Calculated properties

- bcc Mo(110) / Ta-terminated CuAl2-type Ta2Si(110) junction, listed from the bottom up, matched at 10:3 surface cells, strained by up to 2%, each crystal's close-packed rows turned from the last one's by 1°: LAK + Landauer transport (remark: the same calculation in r2SCAN missed its lab check on sharp joins of pure metals; an idealized interface) resistance-area product 2.67 fΩ m², mean electron reflection probability for incidence from the lower Mo 79.3 %, mean electron reflection probability, upper Ta2Si side 46.3 %, area-normalised Landauer conductance, G/A 0.2351 ×10¹⁵ S/m²
- L12 Al3Sc(111) / 7 atomic planes of N-terminated rock-salt TaN(111) / L12 Al3Sc(111) junction, listed from the bottom up, matched at 4:13:4 surface cells, strained by up to 2.1%, each crystal's close-packed rows turned from the last one's by 14° then 14°, the two leads aligned: PBEsol + Landauer transport (remark: the same calculation in r2SCAN missed its lab check on sharp joins of pure metals; an idealized interface) resistance-area product 9.21 fΩ m², mean probability of electron backscattering at the interface 83.2 %, area-normalised Landauer conductance, G/A 0.09029 ×10¹⁵ S/m²
- twin boundary in MoP (WC-type, twin plane (42-63)): LAK + Landauer transport (remark: the same calculation in r2SCAN missed its lab check on pure metals' clean boundaries) resistance-area product 2.77 fΩ m², mean probability of electron backscattering at the interface 63.5 %, area-normalised Landauer conductance, G/A 0.2292 ×10¹⁵ S/m²
- Σ29 (520)[001] symmetric tilt grain boundary in CsCl-type RuAl: PBEsol + Landauer transport (remark: the same calculation in r2SCAN missed its lab check on pure metals' clean boundaries; a lower structure may exist; its magnetic state is unsure) resistance-area product 2.14 fΩ m², mean probability of electron backscattering at the interface 73.9 %, area-normalised Landauer conductance, G/A 0.3458 ×10¹⁵ S/m²
- the fcc Al(111) / Si-terminated fluorite NiSi2(111) junction, listed from the bottom up, matched at 13:7 surface cells, strained by up to 0.5%, each crystal's close-packed rows turned from the last one's by 5°: LAK + Landauer transport (remark: the same calculation in r2SCAN missed its lab check on sharp joins of pure metals; an idealized interface) resistance-area product 1.95 fΩ m², mean electron reflection probability for incidence from the lower Al 77.7 %, mean electron reflection probability, upper NiSi2 side 42.7 %, area-normalised Landauer conductance, G/A 0.3092 ×10¹⁵ S/m²
- Al-rich APB on (1 0 0) with R = 1/2[1 -1 1] in CsCl-type OsAl: PBEsol + spin-orbit coupling + Landauer transport (remark: the same calculation in r2SCAN missed its lab check on pure metals' clean boundaries) resistance-area product 3.39 fΩ m², mean probability of electron backscattering at the interface 80.4 %, area-normalised Landauer conductance, G/A 0.2371 ×10¹⁵ S/m²
- Rh-rich APB on (1 1 1) with R = 1/2[1 -1 1] in CsCl-type RhAl: PBEsol + Landauer transport (remark: the same calculation in r2SCAN missed its lab check on pure metals' clean boundaries) resistance-area product 1.45 fΩ m², mean probability of electron backscattering at the interface 38.5 %, area-normalised Landauer conductance, G/A 0.2651 ×10¹⁵ S/m²
- the fcc Ir(111) / Rh2Si-terminated MnP-type RhSi(101) junction, listed from the bottom up, matched at 12:3 surface cells, strained by up to 1.8%, close-packed rows parallel: r2SCAN + Landauer transport (remark: this method missed its lab check on sharp joins of pure metals; an idealized interface; may not be converged; sensitive to the cell, as the crystal has few channels) resistance-area product 5.78 fΩ m², mean electron reflection probability for incidence from the lower Ir 93.8 %, mean electron reflection probability, upper RhSi side 40.8 %, area-normalised Landauer conductance, G/A 0.1163 ×10¹⁵ S/m²
- the fcc Ir(111) / 12.1 F atoms per nm² / fcc Ir(111) junction, listed from the bottom up, close-packed rows parallel, the two leads twinned: r2SCAN + Landauer transport (remark: this method missed its lab check on sharp joins of pure metals; an idealized interface) resistance-area product 1.24 fΩ m², mean probability of electron backscattering at the interface 70.1 %, area-normalised Landauer conductance, G/A 0.5673 ×10¹⁵ S/m²
- the C11b WSi2(110) / 4 atomic planes of rock-salt TiN(001) / C11b WSi2(110) junction, listed from the bottom up, matched at 6:12:6 surface cells, strained by up to 2.3%, each crystal's close-packed rows turned from the last one's by 3° then 3°: r2SCAN + Landauer transport (remark: this method missed its lab check on sharp joins of pure metals; an idealized interface; sensitive to the cell, as the crystal has few channels) resistance-area product 9.68 fΩ m², mean probability of electron backscattering at the interface 55.9 %, area-normalised Landauer conductance, G/A 0.05771 ×10¹⁵ S/m²
- the asymmetric 8.9° tilt grain boundary about [111], (0 1 -1)/(1 5 -6) in fcc Cu: LAK + Landauer transport (remark: the same calculation in r2SCAN missed its lab check; a lower structure may exist; may depend on the cell's size; may not be converged) resistance-area product 0.0541 fΩ m², mean electron reflectivity seen from the (0 1 -1) grain 6.14 %, mean electron reflectivity seen from the (1 5 -6) grain 5.73 %, area-normalised Landauer conductance, G/A 1.096 ×10¹⁵ S/m²
- Σ13 (431)[-111] symmetric tilt grain boundary in bcc W: LAK + Landauer transport (remark: the same calculation in r2SCAN missed its lab check) resistance-area product 1.89 fΩ m², mean probability of electron backscattering at the interface 57.6 %, area-normalised Landauer conductance, G/A 0.3049 ×10¹⁵ S/m²